With B2GP-PLYP-D3(BJ)//ωB97X-D3(BJ), we obtain for the gas-phase ion-pair formation e⁻ + RuMe → Ru⁺ + CH3⁻ + e⁻ (remark: not checked against measurements; an atom's spin-orbit lowering may be too small) a thermochemical threshold energy at 0 K of 9.42 eV.
Calculations on the gas-phase ion-pair formation e⁻ + Sn(tBu)(NMe2)2 → Sn(tBu)(NMe2)⁺ + NMe2⁻ + e⁻ with PBE0-D3(BJ)//ωB97X-D3(BJ) (remark: not checked against measurements) yield a thermochemical threshold energy at 0 K of 7.60 eV.
Calculations on the ionizing collision of an electron with a free MoF₂Cl₄ molecule producing MoFCl₄ + F⁺ + 2e with r2SCAN-D4//ωB97X-D3(BJ) (remark: not checked against measurements) yield a thermochemical threshold energy at 0 K of 20.88 eV.
Calculations on the dissociation of an isolated CHClBr₂ molecule into CHBr₂ and Cl⁻ upon capture of a free electron with ωB97M-V//ωB97X-D3(BJ) (remark: not checked against measurements) yield a thermochemical threshold energy at 0 K of -0.37 eV.
With r2SCAN-D4//ωB97X-D3(BJ), we obtain for the gas-phase ion-pair formation e⁻ + MoCp(NO) → MoCp⁺ + NO⁻ + e⁻ (remark: not checked against measurements; a ground state's spin is unsure) a thermochemical threshold energy at 0 K of 9.40 eV.
With B2GP-PLYP-D3(BJ)//ωB97X-D3(BJ), we obtain for dissociative electron attachment to gas-phase TaCl₄(NSi₂H₆) yielding rearranged TaCl₃(NSi₂H₆)⁻ and Cl (remark: not checked against measurements) a thermochemical threshold energy at 0 K of 1.95 eV.
With PBE0-D3(BJ)//ωB97X-D3(BJ), we obtain for the gas-phase dissociative electron attachment e⁻ + MeSO3H → SO2(OH)⁻ + CH3 (parent molecule: methanesulfonic acid) (remark: not checked against measurements) a thermochemical threshold energy at 0 K of 0.14 eV.
With PBE0-D3(BJ)//ωB97X-D3(BJ), we obtain for SnF₂(NH₂)⁻ formation by electron attachment to gas-phase SnF₃(NH₂) with loss of a neutral fluorine atom (remark: not checked against measurements) a thermochemical threshold energy at 0 K of 1.38 eV.
With ωB97M-V//ωB97X-D3(BJ), we obtain for the gas-phase ion-pair dissociation e⁻ + RuI₂ → RuI⁺ + I⁻ + e⁻ (remark: not checked against measurements) a thermochemical threshold energy at 0 K of 7.53 eV.
Calculations on the gas-phase dissociative ionization e⁻ + Zn(SiH3) → Zn⁺ + SiH3 + 2 e⁻ with B2GP-PLYP-D3(BJ)//ωB97X-D3(BJ) (remark: not checked against measurements) yield a thermochemical threshold energy at 0 K of 9.88 eV.
Calculations on the gas-phase dissociative ionization e⁻ + RhI2 → RhI⁺ + I + 2 e⁻ with CCSD(T)//ωB97X-D3(BJ) (remark: not checked against measurements; includes a large, rough spin-orbit shift; a ground state's spin is unsure) yield a thermochemical threshold energy at 0 K of 10.24 eV.
Calculations on dissociative attachment of a free electron to an isolated ZnH molecule producing Zn and H⁻ with PBE0-D3(BJ)//ωB97X-D3(BJ) (remark: not checked against measurements) yield a thermochemical threshold energy at 0 K of 0.33 eV.
Calculations on the gas-phase dissociative ionization e⁻ + NiCl2(OMe2) → NiCl2⁺ + Me2O + 2 e⁻ with r2SCAN-D4//ωB97X-D3(BJ) (remark: not checked against measurements; a ground state's spin is unsure) yield a thermochemical threshold energy at 0 K of 12.18 eV.
Calculations on the gas-phase ion-pair dissociation e⁻ + NCl₂ → NCl⁺ + Cl⁻ + e⁻ with CCSD(T)//ωB97X-D3(BJ) (remark: not checked against measurements) yield a thermochemical threshold energy at 0 K of 9.12 eV.
Calculations on the gas-phase dissociative electron attachment e⁻ + GeMeCl2 → GeMeCl + Cl⁻ with PBE0-D3(BJ)//ωB97X-D3(BJ) (remark: not checked against measurements) yield a thermochemical threshold energy at 0 K of -0.80 eV.
With ωB97M-V//ωB97X-D3(BJ), we obtain for the ionizing collision of an electron with a free SeCl(NH₂) molecule producing Se(NH₂) + Cl⁺ + 2e (remark: not checked against measurements) a thermochemical threshold energy at 0 K of 15.54 eV.
Calculations on the gas-phase ion-pair formation e⁻ + WOCl4(AsH3) → WOCl4⁻ + AsH3⁺ + e⁻ with PBE0-D3(BJ)//ωB97X-D3(BJ) (remark: not checked against measurements) yield a thermochemical threshold energy at 0 K of 6.50 eV.
Calculations on the gas-phase dissociative electron attachment e⁻ + C4F10 → n-C4F9 + F⁻ (parent molecule: decafluorobutane) with ωB97M-V//ωB97X-D3(BJ) (remark: not checked against measurements) yield a thermochemical threshold energy at 0 K of 1.98 eV.
With r2SCAN-D4//ωB97X-D3(BJ), we obtain for the gas-phase ion-pair formation e⁻ + NiH(dmap) → Ni(dmap)⁺ + H⁻ + e⁻ (dmap: 1-dimethylamino-2-propoxo) (remark: not checked against measurements) a thermochemical threshold energy at 0 K of 8.49 eV.
Calculations on the gas-phase dissociative ionization e⁻ + InMe2(CH2tBu) → InMe(CH2tBu)⁺ + CH3 + 2 e⁻ with r2SCAN-D4//ωB97X-D3(BJ) (remark: not checked against measurements) yield a thermochemical threshold energy at 0 K of 7.99 eV.
Calculations on the gas-phase ion-pair formation e⁻ + Si(CH2tBu)Cl3 → SiCl3⁻ + CH2tBu⁺ (rearranged) + e⁻ with PBE0-D3(BJ)//ωB97X-D3(BJ) (remark: not checked against measurements) yield a thermochemical threshold energy at 0 K of 7.32 eV.
With CCSD(T)//ωB97X-D3(BJ), we obtain for the gas-phase dissociative electron attachment e⁻ + SnCl(OMe) → Sn(OMe)⁻ + Cl (remark: not checked against measurements) a thermochemical threshold energy at 0 K of 3.20 eV.
Calculations on the gas-phase dissociative electron attachment e⁻ + NiCp(allyl) → NiCp⁻ + allyl with B2GP-PLYP-D3(BJ)//ωB97X-D3(BJ) (remark: not checked against measurements; a ground state's spin is unsure) yield a thermochemical threshold energy at 0 K of 2.66 eV.
Calculations on the gas-phase dissociative ionization e⁻ + ZnEt(OSiH3) → Zn(OSiH3)⁺ + C2H5 + 2 e⁻ with ωB97M-V//ωB97X-D3(BJ) (remark: not checked against measurements) yield a thermochemical threshold energy at 0 K of 11.75 eV.
Calculations on the gas-phase dissociative electron attachment e⁻ + ZnMe(OSiMe3) → ZnMe + OSiMe3⁻ with PBE0-D3(BJ)//ωB97X-D3(BJ) (remark: not checked against measurements) yield a thermochemical threshold energy at 0 K of 1.68 eV.
Calculations on the gas-phase dissociative electron attachment e⁻ + MoCp2 → MoCp⁻ + Cp with B2GP-PLYP-D3(BJ)//ωB97X-D3(BJ) (remark: not checked against measurements) yield a thermochemical threshold energy at 0 K of 4.75 eV.
Calculations on the gas-phase dissociative electron attachment e⁻ + TaCl3(NEtMe) → TaCl2(NEtMe) + Cl⁻ with r2SCAN-D4//ωB97X-D3(BJ) (remark: not checked against measurements; a ground state's spin is unsure) yield a thermochemical threshold energy at 0 K of 1.15 eV.
Calculations on the gas-phase dissociative electron attachment e⁻ + Ge(O)Me → GeMe + O⁻ with r2SCAN-D4//ωB97X-D3(BJ) (remark: not checked against measurements) yield a thermochemical threshold energy at 0 K of 3.39 eV.
Calculations on the gas-phase dissociative electron attachment e⁻ + AsO2Br → AsO2⁻ + Br with r2SCAN-D4//ωB97X-D3(BJ) (remark: not checked against measurements) yield a thermochemical threshold energy at 0 K of -1.18 eV.
Calculations on the gas-phase dissociative electron attachment e⁻ + Sn(OH)(dmamp) → Sn(OH) + dmamp⁻ (dmamp: 1-dimethylamino-2-methyl-2-propoxo) with B2GP-PLYP-D3(BJ)//ωB97X-D3(BJ) (remark: not checked against measurements) yield a thermochemical threshold energy at 0 K of 2.39 eV.
With r2SCAN-D4//ωB97X-D3(BJ), we obtain for the gas-phase dissociative electron attachment e⁻ + WHF → WH⁻ + F (remark: not checked against measurements) a thermochemical threshold energy at 0 K of 4.93 eV.
Calculations on the gas-phase dissociative electron attachment e⁻ + La(vinyl)Cl2 → La(vinyl)Cl + Cl⁻ with CCSD(T)//ωB97X-D3(BJ) (remark: not checked against measurements) yield a thermochemical threshold energy at 0 K of 1.78 eV.